Crystal	Symmetry	System	Functional	DOS within ~0.2 eV of E_F [states/eV per atom]	Elastic strain energy [meV/atom]	Mean in-plane stress σ_∥ (positive = tensile) [GPa]
Zr2Se	P6_3/mmc, no. 194	(11-20) plane strained biaxially by +1.5%	TM	0.555	6.520	3.228